Task: estimate the LDA result for Zn4TeSSe2 in P3m1, trigonal (superlattice, 2/2 stacking).
Answer: hole mass (harmonic mean over directions) 0.255 m_e

Task: estimate the PBEsol result for CsKAl2F8 in P-4m2, tetragonal (superlattice, 1/1 stacking).
Answer: energy of formation -3.21 eV/atom

Q: What does HSE06+D3(BJ)-ATM give for a 2D form of HfSe2 (double layer, interlayer rotation 180°, Se over a subsurface Se site) (remark: doubtful)?
A: The ionization energy is 5.94 eV.

Task: estimate the PBEsol result for a sheet of VS2.
Answer: net moment 0.28 μB/atom

Task: estimate the PET-OMat-S (machine-learned potential) result for TaNbCN in Pmma, orthorhombic (superlattice, 1/1 stacking).
Answer: elastic Debye temperature 541.4 K

Q: What does PBE+D3(BJ) give for a 2D form of Ga2SeS (remark: doubtful)?
A: The electron affinity is 3.67 eV.

Task: estimate the PBE result for Ruddlesden–Popper Li2SrNb2O7 in I4/mmm, tetragonal.
Answer: calculated band gap 1.60 eV

Q: What does HSE06@PBE give for a 2D form of Sb2SeTe2 (bilayer, one layer rotated by 180°, Te directly above Sb)?
A: The calculated smallest direct gap is 0.679 eV.

Q: What does LDA give for ZrHf2PdSi4 in Pm, monoclinic?
A: The density of states within about 0.4 eV of the Fermi level is 0.496 states/eV per atom.

Task: estimate the HSE06@PBE result for WMoSeSTe2 in P3m1, trigonal (superlattice, 1/1 stacking).
Answer: calculated band gap 0.94 eV

Q: What does PBEsol give for Sc2V2AlGaAs2 in P21, monoclinic (superlattice, 2/2 stacking)?
A: The calculated band gap is 0.00 eV.

Task: estimate the PET-OMat-S (machine-learned potential) result for MnFeCo2Pt2Ni2 in P4/mmm (2 + 2 superlattice).
Answer: energy of formation -0.12 eV/atom